Calculated properties

1. Ti2TaNb3 (space group No. 65): revTPSS calculated band gap 0.00 eV